Within ωB97M-V//r²SCAN+rVV10, the reaction La(HCOO)* + F* + HCOOH(g) → La(HCOO)2* + HF(g) at a top La atom (originally bonded to 9 F) on (0001) LaF3 surface (1.33 nm² cell) (remark: not checked against measurements) is found to have a reaction energy of the ligand's uptake of -0.24 eV.
one H2 molecule on free-standing pristine monolayer 1H-TaS2 (in its physisorption well) was studied in rev-vdW-DF2 (remark: the molecule can also react with the sheet), where its COM distance from the sheet midplane equals 4.60 Å, its acute angle between the molecule's axis and the sheet's normal equals 66 degrees, its net charge of the molecule from Bader analysis equals 0.00 e, its minimum molecule–sheet distance d(H_mol–S_sheet) equals 3.27 Å, its H-H bond length in the molecule equals 0.753 Å and its maximum displacement of the membrane atoms equals 0.01 Å.
Within transition-state theory on r²SCAN+rVV10, the reaction Si-H* + SiMe3(NMe2) → Si-NMe2* + SiHMe3 (SiMe3(NMe2) = (dimethylamino)trimethylsilane) on H–Si(110) (every top-layer Si singly H-terminated) (1.25 nm² cell, gas at 10 Pa) (remark: this method missed its lab check on sticking probabilities; with estimated vibrations) is found to have a log10 of the net rate per site in s⁻¹ at 150 °C, ignoring competing reactions of -26.8, a log10 of the net rate per site in s⁻¹ at 250 °C, ignoring competing reactions of -22.2, a log10 of the net rate per site in s⁻¹ at 350 °C, ignoring competing reactions of -19.0 and a log10 of the net rate per site in s⁻¹ at 450 °C, ignoring competing reactions of -16.7.
Within PBE0-D3(BJ)//ωB97X-D3(BJ), the gas-phase dissociation SnF4(NCMe) → SnF3(NCMe) + F (NCMe: acetonitrile) (remark: not checked against measurements) is found to have a bond cleavage energy at 0 K of 4.61 eV.
Within DFT-r2SCAN, the Ge_Ga–V_Ga complex in monoclinic gallia (in its lowest form at each charge) (remark: the supercell may bias an open shell's anisotropy; not checked against measurements) is found to have a lowest eigenvalue of the elastic dipole tensor in charge state 0 (positive for lattice expansion) of -18.2 eV, an intermediate eigenvalue of the elastic dipole tensor in charge state 0 (positive for lattice expansion) of -6.4 eV and a highest principal component of the elastic dipole tensor, P_max (charge state 0, positive for expansion of the host) of 1.9 eV.
The band of the rock of CH3 bonded to Si (mixed with the bend of NH bonded to two Si; the 3rd highest in wavenumber of 3 such; 2 modes per cell) at the reacting site after the step N-H* + SiMe3Cl → N-SiMe3* + HCl on (0001) face of beta-Si3N4 carrying 6.0 NH2 sites and 6.0 NH sites per nm² (1.5 nm² cell) was studied in rev-vdW-DF2 (remark: such values missed their lab check in r2SCAN+rVV10; the product may have lower forms; less sure, as it couples to atoms that were held), where its ω_harm (intensity-weighted mean) equals 673 1/cm.
Within PBEsol + defect scattering theory, the B_Si defect in ZrSi2 (zirconium disilicide) [Cmcm, no. 63] (the 4c Si site whose nearest neighbor is Si at 2.60 Å) (remark: not checked against measurements) is found to have an orientationally averaged specific residual resistivity (dilute limit) of 2.11 μΩ cm per at.%.
gaseous MoMe3⁺ (triplet, cation of: trimethylmolybdenum) was studied in ωB97X-D3(BJ), where its length of the shortest bond between central Mo and ligand C equals 1.982 Å, its longest Mo(center)–C(ligand) distance equals 2.042 Å, its C-Mo-C bond angle (min.) equals 108 ° and its max. bond angle C-Mo-C equals 111 °.
Within r²SCAN+rVV10//rev-vdW-DF2, the elementary step CHCC* + * → CH* + C2* on Co(0001) (remark: the same calculation in rev-vdW-DF2 missed its lab check) is found to have a forward activation barrier from the adsorbed reactant of 1.14 eV.
the gas-phase reaction AuMe(PMe3) → AuMe + PMe3 was studied in a collision-limit estimate on ωB97M(2)//PBE0-D3(BJ) (remark: not checked against measurements), where its upper bound on log10(k∞/s⁻¹) at 200 °C equals -4.3, its upper bound on log10(k∞/s⁻¹) at 300 °C equals -0.5 and its upper bound on log10(k∞/s⁻¹) at 400 °C equals 2.2.
the gas-phase DEA reaction GaH2(PH3) + e⁻ → GaH(PH3)⁻ + H was studied in CCSD(T)//ωB97X-D3(BJ) (remark: not checked against measurements), where its 0 K thermochemical threshold energy equals 1.75 eV.
Within DFT-HSE06, V_O with 2 added H near the a-Al2O3/a-InGaZn4O7 interface (5.2 Å into the amorphous Al2O3 from interface 1) (remark: one site in one model; a nearby site is lower; a lower state of another sort isn't counted; includes a wider rearrangement of the stack; a lower structure may be missing; the passivant doesn't stay bonded at the defect; an unsure charge correction; not checked against measurements) is found to have a total binding energy with respect to 2 isolated H atoms (positive = stable), Fermi level at the a-InGaZn4O7 valence band edge of 9.30 eV and an energy required to remove 2 H as free atoms, with EF at the mid-gap of amorphous InGaZn4O7 of 6.83 eV.
Bis(ethylbenzene)molybdenum adsorbed on a full inhibitor layer of pyridine (bound by pyridine → C5H4N* + ½ H2; 4.5 per nm²), less one molecule per cell, on bare TiN(100) surface (1.78 nm² cell, gas at 10 Pa) was studied in transition-state theory on rev-vdW-DF2//r²SCAN+rVV10 (remark: not checked against measurements; a structure isn't fully relaxed; with estimated vibrations), where its log10(equilibrium coverage) of the molecularly adsorbed species at 250 °C, as a fraction of sites and with reactions neglected equals -9.9.
(cyclopentadienyl)tris(dimethylamido)hafnium adsorbed on a full inhibitor layer of benzenethiol (bound by PhSH + OH* → C6H5S* + H2O; 4.2 per nm²), less one molecule per cell, on OH-terminated amorphous HfO2 (6.7 OH nm⁻²) (1.19 nm² cell) was studied in transition-state theory on HSE06-D3(BJ)//r²SCAN+rVV10 (remark: not checked against measurements; one patch of a glass that a learned potential made; with estimated vibrations), where its Arrhenius desorption activation energy of the intact molecule at 250 °C equals 0.85 eV, its log10 of the rate coefficient for molecular desorption in s⁻¹ at 150 °C equals 8.9, its log10 of the rate coefficient for molecular desorption in s⁻¹ at 250 °C equals 10.9 and its log10 of the rate coefficient for molecular desorption in s⁻¹ at 350 °C equals 12.2.
ZrPtGe [Pnma, no. 62] (r2SCAN structure, axes b < a < c) was studied in HSE06 + Boltzmann transport with a constant mean free path (remark: the same calculation in r2SCAN missed its lab check; its Fermi surface is small, so slight doping could change this greatly), where its ordinary RH (B ∥ a, B → 0, 295 K) equals -239 ×10⁻¹⁰ m³/C, its ordinary RH at 295 K (H ∥ b, low-field limit, negative if electron-like) equals 62.9 ×10⁻¹⁰ m³/C, its ordinary part of the weak-field Hall coefficient at 295 K for H//c (RH < 0 if electron-like) equals 133 ×10⁻¹⁰ m³/C and its directional mean of the ordinary Hall coefficient for ωcτ ≪ 1 at 295 K (RH < 0 for electrons) equals -14.4 ×10⁻¹⁰ m³/C.
Within ωB97M-V//ωB97X-D3(BJ), gaseous AlH(NH2) (name: amidohydridoaluminium) (remark: not checked against measurements) is found to have a vertical IE of 7.60 eV, an adiabatic ionization energy of 6.71 eV, an EA (vertical) of 0.68 eV, an AEA of 1.02 eV and an anion VDE of 1.27 eV.
Within RPBE ΔSCF on r²SCAN+rVV10 geometries, a surface Rh atom (bonded to 9 Rh, and to Si of the adsorbate; 0.1 Å above the adsorbate-free surface's top heavy atom; one of 2 alike) beside reacted SiH2I2 (split into SiH (on Rh), H (on Rh) and 2 × I (on Rh)) on uncovered (111) face of rhodium (coverage 1.01 per nm²) (remark: its lab check passed, but had no case like this; other products may be lower) is found to have a Rh 3d5/2 BE (vs. EF, one-point calibration to experiment) of 306.81 eV and a ΔBE(Rh 3d5/2) vs. the substrate peak of -0.41 eV.
An O atom (bonded to 3 In and 1 Zn; 3.40 Å from the defect) at interstitial H (charge -1; as a hydroxyl; nearest metals Zn at 2.3 Å, In at 2.5 Å, In at 2.6 Å, In at 3.0 Å and Ga at 3.5 Å) in reduced-density amorphous InGaZnO4 (ρ = 5.53 g cm⁻³) was studied in HSE06 on r²SCAN geometries (remark: such values missed their lab check; a learned potential made the glass; metals trap two of the electrons, and in HSE06 such forms are almost never as stable as charge +1; includes a lasting rearrangement of the glass), where its ¹⁷O NMR quadrupolar coupling parameter C_Q equals -2.66 MHz.
The etch reaction MgCl2(s) + 2 NH3(g) → Mg(NH2)2(g) + 2 HCl(g) of MgCl2 bulk [R-3m] was studied in RPBE//r²SCAN+rVV10 (remark: only r2SCAN+rVV10 has a lab check's verdict), where its overall energy of reaction per atom etched equals 4.50 eV.
An O atom (bonded to 2 In and 1 Ga; 3.74 Å from the defect) at interstitial H (charge +1; as a hydroxyl; nearest metals Zn at 2.5 Å, In at 2.5 Å, In at 2.6 Å, Ga at 2.7 Å and In at 3.1 Å) in amorphous oxide with a metal composition of In:Ga:Zn = 2:1:1 was studied in HSE06 on r²SCAN geometries (remark: such values missed their lab check; a learned potential made the glass), where its ¹⁷O NMR quadrupolar coupling parameter C_Q equals 5.86 MHz.
a rutile TiO2 supercell (8 formula units) containing 2 oxygen vacancies and 2 Pb substituting for Ti (lowest arrangement found, stress-free, space group Cm, the ideal rutile cell's axes a ≤ b) was studied in DFT-PBEsol (remark: the same calculation in r2SCAN+rVV10 missed its lab check; the rutile cell is probably only metastable; the rutile cell is partly reconstructed; the cell is polar, so this may be a frozen ferroelectric's response; undoped rutile TiO2 comes out much too soft), where its soft-mode frequency along the a axis equals 128 1/cm, its polar soft-mode frequency ωSM along b equals 128 1/cm, its soft-mode frequency (E ∥ c) equals 47 1/cm, its a-axis soft-mode contribution normalized to the a-axis ionic dielectric constant equals 0.20, its Δε_soft/ε_ion along b equals 0.20 and its fractional soft-mode contribution to ε_ion along c equals 0.40.
Within r²SCAN on r²SCAN+rVV10 geometries, a C atom (in CO2; bonded to 2 O, and to C of the surface) of reacted CO2 (turned into C2H3O2 (with CH3 from the slab, on Si)) on a-SiO2 with CH3 bonded to surface Si at 4.1 groups/nm² (coverage 0.69 per nm²) (remark: one small patch, and a learned potential made the glass; other products may be lower) is found to have a ground-state q_Bader(C) of 1.57 e, a QTAIM charge of C in the presence of the core hole, including the hole's charge of 0.44 e and a number of electrons gained by the adsorbate on core-hole formation from Bader analysis, which overestimates the charge transfer of 0.67.
Within r²SCAN+rVV10, a single Co adatom on Ta(110) (remark: functionals disagree on its spin) is found to have a shortest interatomic distance to Ta at the equilibrium adsorption site (lowest in energy) of 2.45 Å, an adsorption height at the most stable site, measured from the clean surface's topmost atom of 1.70 Å, a Bader partial charge at the energetically preferred site of -0.57 e and a magnitude of the adatom's Hirshfeld magnetic moment (spin only) at the lowest-energy site of 1.69 μB.
Within r²SCAN+rVV10, the reaction Hf(NMe2)4 → Hf(NMe2)3* + NMe2* (Hf(NMe2)4 = tetrakis(dimethylamido)hafnium) at a full inhibitor layer of benzenethiol (bound by PhSH → C6H5* + S* + ½ H2; 1.9 per nm²) on clean (0001) facet of Ru (1.57 nm² cell) (remark: not checked against measurements; an unconfirmed saddle; the inhibitors move aside, over an unknown barrier) is found to have a transition-state energy relative to the separated reactants of 1.40 eV, an activation energy Ea referenced to the adsorbed state of 2.33 eV and a shift of the transition-state energy by the inhibitor, inhibited less uninhibited surface, each at its best site of 4.59 eV.
Within DFT-HSE06, the B_N defect in 2H-aluminium nitride (charge +4, B relaxed off the site, like an interstitial beside a vacancy) is found to have a B–Al distance (4th nearest Al among the neighbors of B and of its original site) of 2.97 Å, a B–Al stretching force constant for the 4th nearest Al among the neighbors of B and of its initial site of 0.1 eV/Å², a B–Al distance (5th nearest Al among the neighbors of B and of its original site) of 4.11 Å and a B–Al stretching force constant for the 5th nearest Al among the neighbors of B and of its initial site of 1.8 eV/Å².
Within r²SCAN+rVV10, Al(iBu)3 adsorbed on hydroxylated α-Al2O3(0001), with 15.3 bridging OH per nm² (coverage 0.73 per nm², intact) is found to have a shortest adsorbate–surface Al–O distance of 1.95 Å and a largest Al-C bond length change upon adsorption of 0.060 Å.
Si(CH3)3-OSi(OH)3 (solvent: water) (before any attack on the bond shown by the dash) was studied in B3LYP-D4/C-PCM, where its r(Si–O_leaving) equals 1.676 Å.
the dissociation of adsorbed Mo(NH2)Cl into adsorbed Mo(NH)Cl and H on Mo/N-terminated β-Mo2N(001) was studied in rev-vdW-DF2, where its stretched N-H bond length in the TS geometry (bond breaking) equals 1.43 Å, its ν_imag of the transition state (magnitude, slab frozen) equals 1334 1/cm, its Q_ads^TS (Bader, net) equals -0.68 e and its zero-point energy contribution to the forward activation barrier equals -0.20 eV.
Within PBEsol on HSE06 geometries, the V_O–H_i complex in α-quartz germanium oxide [P3121, no. 152] (charge 0, spin 1/2, about C1 symmetry, nucleus: O with 2 Ge at 1.72 to 1.81 Å, 1.81 Å from the atom with the most spin) (remark: this charge is never the stable one) is found to have an isotropic part of the ¹⁷O hyperfine tensor of -35.1 MHz, an axial component of the ¹⁷O hyperfine tensor, (A∥ − A_iso)/2 of -11.0 MHz, an eQV_zz/h at the ¹⁷O nucleus of -6.69 MHz and a spin-up minus spin-down electron count in the atom's Voronoi cell of 0.067 electrons.
The N_i defect in monoclinic zirconium oxide was studied in DD-RSH-CAM (remark: a lower state may be missing; the guest may have taken a host atom's site; this method missed its lab check), where its (1−/3−) charge transition level above the VBM equals 4.54 eV and its (1−/3−) charge transition level below the CBM equals 1.75 eV.
Within harmonic transition-state theory on r²SCAN+rVV10//rev-vdW-DF2, the elementary step AlI3* → AlI2* + I* at the Al/Rh-terminated (110) surface of RhAl (remark: the same calculation in rev-vdW-DF2 missed its lab check on barriers; a pose with a barely broken bond is lower; it probably has a faster way to split; no saddle, as the path falls straight to the products) is found to have a log₁₀(k_−1/s⁻¹), reverse step, per site with θ = 1 for each reacting adsorbate, T = 300 °C of 10.2.
The reaction Al (adatom) + Si (top layer) → Al (top layer) + Si (adatom) (an adatom's exchange into the top layer) on clean silicon (001) 2×1 surface under an equibiaxial in-plane strain of +1.5% (2.44 nm² cell) was studied in HSE06-D3(BJ)//r²SCAN+rVV10 (remark: not checked against measurements; a bare dimer is flat rather than buckled in some state; on this stretched face a flat dimer may be lower), where its reaction energy (ΔE_rxn) equals 0.28 eV and its ΔE to the best-site product found equals 0.21 eV.